Calculated properties

With r²SCAN, we obtain for V2Ti4C3N3 (P3m1) a density of 5.272 g/cm³, a mean distance to the nearest neighbour of 2.130 Å, a lattice constant a of 2.895 Å, a lattice constant c of 16.12 Å and a mean distance from the Ti site to its 6 nearest neighbours of 2.161 Å.
Calculations on CaLu2ZrO6 (R3) with HSE yield a theoretical smallest direct gap of 6.284 eV.